With QSGW, we obtain for POF [P21] a calculated electronic band gap of 7.91 eV.

Calculations on PbGe3Te4 [Cm] with DFT (PBEsol) yield a calculated electronic band gap of 0.49 eV.

Calculations on BaScTe2F [P4/mmm] with HSE06 hybrid DFT (remark: doubtful: it includes the strain energy of another functional's geometry) yield an enthalpy of formation of -2.35 eV atom⁻¹.

With optB88-vdW, we obtain for Sc5BiSe4 [Immm] (-0.5% biaxial strain in the (001) plane) a DOS within ~0.2 eV of EF of 0.590 states/eV per atom.

Calculations on C14 TiCr2 [P63/mmc] (-2.25% biaxial strain in the (10-10) plane) with HSE06 hybrid DFT yield a calculated electronic band gap of 0.00 eV.

Calculations on Ba2SrMnO6 [Fm-3m] with rMS-RPBEl yield a magnetic moment of 0.10 μ_B/atom.

With r2SCAN meta-GGA, we obtain for Cs2AuIrCl6 [Fm-3m] an enthalpy of formation of -1.21 eV atom⁻¹.

With PET-OMat-S (machine-learned potential), we obtain for LiAl2IO6 [R3] a lowest q = 0 optical phonon frequency ν_opt (minus sign if imaginary) of 165.1 cm^-1.

With rev-vdW-DF2, we obtain for SnPtTe4 [C2/m] a DOS within ~0.2 eV of EF of 0.285 states/eV per atom.

Calculations on TiNbSe2Te2 [P3m1] (on the lattice of HfNbSe2Te2) with rVV10 yield a DOS within ~0.2 eV of EF of 0.683 states/eV per atom.

Calculations on Ag8Ga [I4/mmm] with vdW-DF2 yield an atomic volume of 20.1 Å³ per atom.

Calculations on Pb2LaTaO6 [R-3] with HSE06 hybrid DFT yield a C33 of 145.2 GPa, a C44 of 51.90 GPa, a ν_VRH of 0.317, a polycrystalline longitudinal elastic wave velocity vl of 4.106 km/s, a polycrystalline shear wave velocity of 2.127 km/s and a ΘD (elastic) of 283.9 K.

With PET-OMAD-S (machine-learned potential), we obtain for Cs4MgCdSn2 [Cm] a bulk elastic modulus of 11 GPa.

With DFT (PBEsol), we obtain for Ti2TaNb5 [P42/mmc] a DOS within ~0.4 eV of EF of 1.544 states/eV per atom.

Calculations on TiNi3 [Fm-3m] with EAM (force field) (remark: doubtful: the cell is unstable against strain in DFT) yield a C11 of 117.3 GPa, a C12 of 125.8 GPa and a C44 of 84.83 GPa.

With r2SCAN+D3(BJ), we obtain for C5H11NO2 [P2_1/c] (at 6 GPa) a calculated electronic band gap of 6.25 eV.